First-principles data

DFT-HSE06 predicts that the complex formed by a Si vacancy and substitutional N on the C site in 4H-SiC (P63mc) (hk pair with h on the C sublattice and k on the Si sublattice, net magnetic moment 2 μB when the charge is -1 and 1 μB when it is -2) (remark: such values missed their lab check) has a Franck–Condon relaxation energy in charge state -1 after a vertical transition from charge state -2 of 0.33 eV, a Huang–Rhys factor on the q = -1 potential energy surface, starting from the q = -2 structure of 4.6, an effective harmonic phonon energy of the q = -1 potential energy curve in the -1/-2 configuration coordinate diagram of 62 meV, a Franck–Condon relaxation energy in charge state -2 after a vertical transition from charge state -1 of 0.32 eV, a Huang–Rhys factor on the q = -2 potential energy surface, starting from the q = -1 structure of 4.2 and an effective harmonic phonon energy of the q = -2 potential energy curve in the -1/-2 configuration coordinate diagram of 67 meV.
DD-r²SCAN gives the complex formed by an O vacancy and substitutional Al on the Hf site in m-HfO2 (O site in a shell of 3 Hf, mean radius 2.08 Å, charge states +2 and +1 with net moments of 1 μB and 0 μB respectively, the +1 state being metastable) (remark: from an extrapolated curve; such values missed their lab check) a Franck–Condon relaxation energy in charge state +2 after a vertical transition from charge state +1 of 1.49 eV and a Huang–Rhys factor on the q = +2 potential energy surface, starting from the q = +1 structure of 61.